Simulation summary

body-centered cubic columbium, gold–vacancy pair, in the lowest form on its migration path by GGA-PBEsol (remark: this method missed its lab check) → Ω_rel -9.0 Å³
diffusion of the O self-interstitial along the (101) twin boundary in monoclinic HfO2, charge -2 by HSE (remark: the same calculation in r2SCAN missed its lab check; no finite-size charge correction) → migration energy along [010] 0.75 eV, migration energy along [-101] 0.58 eV, lowest activation energy for migration along the boundary minus that in the bulk 0.34 eV
hafnium(IV) silicate (HfSiO4) (I41/amd), oxygen divacancy, charge -2, atom: O with 1 Si at 1.58 Å and 1 Hf at 2.01 Å, 4.2 Å from the defect by HSE06 ΔSCF on r2SCAN geometries (remark: such values missed their lab check) → O 1s binding energy shift with respect to the pristine bulk -1.39 eV
Ru deposition on the (10-11) face of Ru via thermal ALD half-cycles of Ru(acac)3 and O2, doses: 10 Pa for 2 s then 100 Pa for 10 s, with 5 s purges, acac: acetylacetonate by a mean-field microkinetic model on RPBE//rev-vdW-DF2 (worse than guessing on published processes) (remark: this model missed its lab check; the precursor already loosens a ligand as it lands; the model has no sink for the precursor's carbon, so any that stays limits growth; saturation is unsure, as dense layers rebuild the surface; no growth of Ru, with solid RuO2 favoured; that may be false, as this functional puts deposition too far uphill) → net GPC (Ru, 100 °C) 0.00 atoms/nm²
amorphous In-Ga-Zn oxide (In:Ga:Zn = 2:2:1), O atom (neighbours Ga at 1.88 Å (which has 4 O), Ga at 1.90 Å (4 O), In at 2.12 Å (6 O)), defect-free, quenched sample 7, 1 eV broadening, energy scale calibrated to ZnO's measured peak by r2SCAN with half a core hole (remark: such values missed their lab check; a learned potential made the glass) → O K-edge XANES onset energy at σ = 0.25 Mb 532.60 eV, centroid energy of the O K-edge absorption spectrum between 528 and 548 eV 538.82 eV, energy position of peak 1 of 3 in the O K-edge X-ray absorption near-edge structure 534.6 eV, O K-edge NEXAFS peak energy (2nd peak out of 3) 538.3 eV, O K-edge absorption peak energy (3rd of 3 peaks) 543.1 eV
the gas-phase protolysis SiH3N(CH3)2 + HN(CH3)2 → SiH2(N(CH3)2)2 + H2 by r2SCAN-D4//ωB97X-D3(BJ) → enthalpy of reaction at 298 K -63.5 kJ mol⁻¹
amorphous oxide of Ga and Zn in the atomic ratio 2:1, O atom (bonded to 2 Ga and 2 Zn at 1.83 to 2.25 Å), defect-free, quenched sample 7 by r²SCAN (remark: such values missed their lab check; a learned potential made the glass) → ¹⁷O quadrupolar coupling constant C_Q 3.59 MHz, electric-field-gradient (EFG) asymmetry η 0.71
clean (0001) surface of cobalt, C atom (bonded to 2 H and 2 C) of intact adsorbed EtCOOH, coverage 1.19 per nm² by r2SCAN on r2SCAN+rVV10 geometries (remark: the hole is probably overscreened in this small cell; a charge-transfer final state, so the main line may lie higher) → Bader charge on C in the core-hole state, including the charge of the hole -1.06 e, Bader electron gain ΔN of the adsorbate in response to core ionization (overestimates the transferred charge) 0.61
(0001) surface of AlN with three fluorine atoms for every four outermost aluminum atoms, In atom (bonded to 2 C, and to F of the surface) of intact adsorbed InMe3, coverage 1.00 per nm² by r2SCAN ΔSCF on r2SCAN+rVV10 geometries (remark: its lab check passed, but had no case like this; the slab has an unscreened polarization field; partly dissociated, with a bond stretched by over 18%; the slab's own field lowers the top's lines by roughly 0.55 eV against the substrate's; its calibration, in a metal, may not carry over; at best metastable, as a reacted form is lower; a bond of the surface opens) → In 3d5/2 core ionization energy (relative to the vacuum level of the surface with no adsorbate, calibrated using one experimental peak) 452.23 eV
GaP (F-43m), Mg on Ga's site at the P core of the Lomer edge dislocation, Burgers vector 1/2⟨110⟩, line along ⟨110⟩, glide plane (001), core structure: 5/7 ring, one defect per 15.4 Å of line by HSE06 on r2SCAN geometries (remark: the same calculation in r2SCAN missed its lab check in Si; includes the potential of a charged line, which depends on the cell; the crystal between the cell's cores is strongly sheared) → defect–dislocation interaction energy, attraction counted as positive, Fermi energy 0.37 eV above the valence band edge 1.35 eV, defect–dislocation interaction energy, attraction counted as positive, Fermi energy 1.59 eV above the valence band edge 1.35 eV
4H-SiC (P63mc), Mg on Si's site next to P on C's site, 4H polytype, charge +1, spin 1, on the quasi-cubic site of C and the quasi-cubic site of Si, about Cs symmetry, nucleus: C with 4 Si at 1.87 to 1.90 Å, 2.84 Å from the atom with the most spin, mean of 2 alike by HSE → ¹³C hyperfine tensor eigenvalue with the smallest absolute value 2.68 MHz, middle principal component of the carbon-13 HFC tensor (ordered by magnitude) 2.87 MHz, principal ¹³C hyperfine coupling constant of largest magnitude 15.4 MHz, core-polarization correction to the ¹³C Fermi-contact hyperfine coupling -4.62 MHz
amorphous oxide of Ga and Zn in the atomic ratio 1:1, O atom (bonded to 2 Ga and 1 Zn; 2.62 Å from the defect) at interstitial H (charge -1; as a hydroxyl; nearest metals Zn at 2.2 Å, Zn at 2.5 Å, Ga at 2.7 Å, Ga at 2.8 Å and Ga at 3.0 Å) by r²SCAN (remark: not checked against measurements; a learned potential made the glass; metals trap two of the electrons; without the cell's charged background, about 0.2 eV higher per unit of positive charge; with the core hole its sign may differ) → O 1s XPS binding energy shift (initial-state approximation) referenced to the mean of all O sites in the defect-free film -0.27 eV, initial-state oxygen 1s core-electron binding energy minus that of the same atom without the defect -0.16 eV
the aqueous cleavage of the Si-O bond of Si(OH)2-O in the ring Si(OH)2O(SiH2O)2 (a cluster model of strained SiO2) by HF with HCl, 3 further explicit waters, etchant at 1 mol/L, its parts already together, associative path by ωB97M-V/SMD//B3LYP-D4 (remark: this method missed its lab check; in ωB97M-V/SMD it lies below a neighboring minimum, so is no barrier from that side) → ΔG‡ for Si-O cleavage with H transfer via TS3 measured from the separated reactants at 25 °C 40.0 kJ mol⁻¹
the aqueous cleavage of the Ge-Si bond of Ge(SiH3)2(OH)-SiH3 (a cluster model of SiGe) by HF with H3O⁺, 3 further explicit waters, etchant at 1 mol/L, its parts already together, direct path with no adduct by LC-ωPBE-D3(BJ)/SMD//B3LYP-D4 (remark: this method missed its lab check; the change with temperature is unreliable; ωB97M-V's barriers for Ge and SiGe are far above those from measured etch rates) → base-10 logarithm of the per-bond Eyring rate in s⁻¹ at 80 °C and a pre-associated etchant concentration of 1 mol L⁻¹ -14.8
amorphous oxide of Ga and Zn in the atomic ratio 1:5, O atom (bonded to 4 Zn; 3.46 Å from the defect) at an O vacancy (charge +2; the missing O was bonded to 4 Zn; nearest metals Zn at 1.6 Å, Zn at 1.9 Å, Zn at 2.2 Å, Zn at 2.5 Å and Zn at 3.1 Å) by r²SCAN (remark: such values missed their lab check; a learned potential made the glass; includes a lasting rearrangement of the glass) → ¹⁷O quadrupolar coupling constant C_Q -2.17 MHz, electric-field-gradient (EFG) asymmetry η 0.75
zirconium(IV) silicate (ZrSiO4) (I41/amd), nitrogen substitutional on oxygen, net spin 1 μB at charge +2 and 0 μB at charge +1, in a metastable form at charge +2 by r2SCAN + one-dimensional multiphonon theory with HSE06 coupling (remark: one charge is never the lowest (negative U); the same atoms are lower as another defect; the spin is unsure; from an extrapolated curve; such values missed their lab check badly, and real capture can be far faster) → direct non-radiative multiphonon capture cross-section for holes at 300 K, defect initially in charge state +1 5.1e-21 cm²